Calculated properties

r2SCAN molecular dynamics run on WSe2, recoiling W atom, 2H polytype, bonded to 6 Se, 150-atom cell at 0 K, at r2SCAN+rVV10's lattice, kicked about 3° off the line of one of its bonds, away from that neighbour, 42° from pointing at a bonded neighbour, 47° from the c axis, on a line that passes 1.4 Å from the Se atom 3.9 Å ahead, one trajectory after a recoil of 24.8 eV finished: residual Se vacancy count = 0.00, residual W vacancy count = 1, number of surviving interstitials, off-site atoms and antisites = 1, number of same-species replacements = 0.00, distance between the initial and final positions of the primary knock-on atom (PKA) = 3.4 Å